First-principles data

HSE06-D3(BJ)//r²SCAN+rVV10 gives the reaction [C4H7O2]* + Hf(NMe2)4 → NMe2* + [C4H7O2]Hf(NMe2)3 (Hf(NMe2)4 = tetrakis(dimethylamido)hafnium) at a full inhibitor layer of butanoic acid (bound by nPrCOOH + OH* → C4H7O2* + H2O; 3.4 per nm²), less one molecule per cell, on amorphous SiO2 with 4.1 OH per nm² (1.45 nm² cell) (remark: not checked against measurements; a higher saddle may lie on the way; an unconfirmed saddle; one patch of a glass that a learned potential made; the slab has a lower form) a ΔE‡ relative to the separated reactants of 0.37 eV and a reaction barrier from the adsorbed state of 1.28 eV.